Within transition-state theory on optB88-vdW//r2SCAN+rVV10, MoOCl4 adsorbed on a full inhibitor layer of ethanol (bound by EtOH → C2H5O* + ½ H2; 6.7 per nm²) on pristine (100) surface of TiN (1.78 nm² periodic slab model) (remark: not checked against measurements; each molecule is taken to wait as the bound ion; the adsorbed precursor is ionized, so this holds only at about one per cell; with estimated vibrations) is found to have a molecular desorption activation energy from the local Arrhenius slope at 400 °C of 1.54 eV, a common logarithm of k_des in s⁻¹ for the molecularly adsorbed species leaving intact at 250 °C of 1.7, a common logarithm of k_des in s⁻¹ for the molecularly adsorbed species leaving intact at 400 °C of 5.1 and a common logarithm of k_des in s⁻¹ for the molecularly adsorbed species leaving intact at 550 °C of 7.2. The band of the wag of NH2 bonded to Hf and Si (one mode per cell) at the reacting site after the step N-H* + Hf(NEtMe)4 → N-Hf(NEtMe)3* + HNEtMe on SiO2(101) (α-cristobalite, 4.9 NH2/nm²) (slab model with a cell area of 1.6 nm²) was studied in r2SCAN+rVV10 (remark: such values missed their lab check in r2SCAN+rVV10; one of several forms of this termination; the product may have lower forms), where its band position (harmonic approximation) equals 883 1/cm. one K atom on a perfect, vacancy-free 1H-MoSe2 ML sheet (freestanding) (at its final position after adsorption) was studied in r2SCAN+rVV10, where its electrons lost by K according to Bader charge analysis equals 0.89 e and its r_min(K–Se) equals 3.21 angstrom. the first transition state in the aqueous cleavage of the Si-N bond of Si(NHSiH3)2(NH2)-NH2 (a cluster model of silicon nitride) by F⁻ (3 further explicit waters, etchant at 1 mol/L, associative path; at this point: Si-F forms) was studied in B3LYP-D4/C-PCM, where its silicon–nitrogen separation along the bond to the leaving group equals 1.733 angstrom, its absolute value of the imaginary frequency equals 125 1/cm, its bond-forming Si–F distance equals 2.206 angstrom and its angle between the forming bond and the leaving-group bond equals 82 degrees. the electron-induced dipolar dissociation of gaseous Co(CO)2(NO)(PH3) into Co(CO)2(PH3)⁺ and NO⁻ was studied in ωB97M-V//ωB97X-D3(BJ) (remark: not checked against measurements; far from the other functionals; spin-contaminated), where its E_th (thermochemical, 0 K) equals 7.75 eV. [Ru(H2O)6]²⁺ + C3H3N2⁻ = [Ru(C3H4N2)(OH)(H2O)4]⁺ + H2O (aqueous) (ligand, in any protonation state: pyrazole) was studied in ωB97M-V/SMD//B3LYP-D4 with 12 explicit outer waters (remark: this method missed its lab check; the method's mean absolute error on like measurements is 1.8 log units; a structure keeps a stray imaginary mode), where its log10 of the stability constant at 25 °C equals 14.1 and its standard Gibbs free energy of reaction at 25 °C equals -80.3 kJ mol⁻¹. Within DD-PBE0 on r2SCAN+rVV10 geometries, (La, H) co-doped anatase TiO2 (2 La_Ti + 2 H_i in 8 f.u.) (lowest-energy configuration found, relaxed to zero stress, space group P-1) (remark: not checked against measurements; the anatase cell is partly reconstructed) is found to have a calculated E_g of 4.39 eV. A C atom (in C4F5; bonded to 2 C, and to Si of the surface) of reacted hexafluorobutadiene (split into C4F5 (on Si) and F (on Si)) on Si(100)-(2×1) with one OH and one H coadsorbed on each dimer in a non-alternating arrangement along the row (adsorbate coverage of 0.85 per nm²) was studied in r2SCAN ΔSCF on r2SCAN+rVV10 geometries (remark: its lab check passed, but had no case like this; other products may be lower), where its C 1s XPS peak position on a binding-energy scale zeroed at the adsorbate-free surface's vacuum level and calibrated with one measured line equals 289.39 eV. a freestanding (112)-oriented tetragonal HfO2 (P42/nmc) thin film with a thickness of 6 cation layers (pristine surface, fixed symmetry, indexed using lattice parameters 3.6, 3.6 and 5.2 Å) was studied in r2SCAN+rVV10 (remark: not checked against measurements; keeps its phase only while its symmetry is held), where its out-of-plane distance between metal-ion layers 1 and 2, numbered from each free surface and averaged over the two equals 1.360 angstrom, its out-of-plane distance between metal-ion layers 2 and 3, numbered from each free surface and averaged over the two equals 2.093 angstrom and its out-of-plane distance between metal-ion layers 3 and 4, numbered from each free surface and averaged over the two equals 1.579 angstrom. Within DFT (PBEsol), charge-compensated Nd-doped tetragonal HfO2 (P42/nmc) with Nd on 6.25% of cation sites and vacancies on 1.56% of O sites (lattice-matched to the polar phase's (111) plane under +2% biaxial strain, own minimum-energy orientation, cation disorder from a single Hf30Nd2O63 SQS) (remark: not checked against measurements; the tetragonal cell is distorted, and is tetragonal only on average) is found to have a shortest lattice parameter of the pseudocubic cell of 5.108 angstrom, an intermediate pseudo-cubic cell parameter of 5.154 angstrom and a longest pseudocubic axis of 5.175 angstrom. N on O's site in amorphous In-Ga-Zn oxide (In:Ga:Zn = 3:1:2) (at an O site originally bonded to Zn at 1.93 Å, Zn at 1.94 Å, In at 2.05 Å, Fermi level at the conduction band minimum, against ½N2 and ½O2) was studied in HISS (remark: a learned potential made the glass; not checked against measurements, and a related check on crystals missed; one site in one model), where its E_f (q = +1) equals 6.15 eV and its E_f (q = -1) equals 4.26 eV. Within RPBE//r2SCAN+rVV10, the reaction HF(g) → F(surface) + 1/2 H2(g) on initially clean Al(100) after adsorption of 0.8 F atoms per nm² (in-plane supercell area: 1.27 nm2) (remark: r2SCAN+rVV10 missed its lab check) is found to have a mean ΔE_rxn from zero up to this coverage of -1.15 eV. Within B2GP-PLYP-D3(BJ)//ωB97X-D3(BJ), gaseous V(NH2) (name: amidovanadium) (remark: the triplet is spin-contaminated, so the true gap may differ much) is found to have a triplet–quintet electronic energy gap, E(triplet) − E(quintet) of 0.48 eV. An O atom (bonded to 1 In and 2 Ga; 2.73 Å from the defect) at interstitial H (charge -1; as H on metal; nearest metals Ga at 1.6 Å, Zn at 1.8 Å, Zn at 2.9 Å, Zn at 3.2 Å and Zn at 3.3 Å) in amorphous InGaZnO4 was studied in DFT (r2SCAN) (remark: not checked against measurements; a learned potential made the glass; the structure isn't a minimum in HSE06; usually not the lowest form at this charge; without the cell's charged background, about 0.2 eV higher per unit of positive charge; with the core hole its sign may differ), where its O 1s XPS binding energy shift (initial-state approximation) referenced to the mean of all O sites in the defect-free film equals -0.32 eV and its initial-state O 1s core-level binding energy shift relative to the same atom in the defect-free structure equals -0.20 eV. the Σ51 (772)[1-10] symmetric tilt grain boundary in bcc W was studied in DFT (r2SCAN) (remark: not checked against measurements), where its work of separation equals 4.89 J/m^2. the gas-phase dissociative ionization e⁻ + SiH(NH2) → Si(NH2)⁺ + H + 2 e⁻ was studied in B2GP-PLYP-D3(BJ)//ωB97X-D3(BJ) (remark: not checked against measurements), where its E_th (thermochemical, 0 K) equals 9.90 eV.